optB86b-vdW on r²SCAN geometries run on Nb (Im-3m), Co hopping between interstitial positions (remark: not checked against measurements; activation energies built on it missed their lab check) finished: 3D migration barrier = 0.05 eV
transition-state theory on r²SCAN+rVV10 run on bare W(110), reaction Hf(NMe2)4 → C8H23HfN4* + H* (by C-H scission; Hf(NMe2)4 = tetrakis(dimethylamido)hafnium) at a full inhibitor layer of 1,2-ethanedithiol (bound by ethanedithiol → C2H4* + 2 S* + H2; 2.0 per nm²), 1.48 nm² cell, gas at 10 Pa (remark: not checked against measurements; the inhibitors move aside, over an unknown barrier; with estimated vibrations) finished: activation energy for reaction out of the adsorbed state from the Arrhenius equation at 250 °C = 0.38 eV, log10 of the frequency factor for reaction of the adsorbed molecule in s⁻¹ at 250 °C = 13.1, decadic logarithm of the rate coefficient in s⁻¹ for reaction out of the adsorbed state at 250 °C = 9.4, log10 of the reverse rate constant in s⁻¹ at 250 °C = 6.8, log10 γ (γ = reaction probability per collision) at 250 °C = -3.0